Calculated properties

missing O atom with N added, near the boundary of amorphous SiO2 on amorphous InGaZnO4, 0.3 Å into the a-SiO2 from interface 1
functional: TASK
remark: one site in one model; the passivant doesn't stay bonded at the defect; includes a wider rearrangement of the stack; an unsure charge correction; its depth differs with its charge; the same calculation in HSE06 missed its lab check
defect level (+5/+1) above EV of a-InGaZnO4: 0.99 eV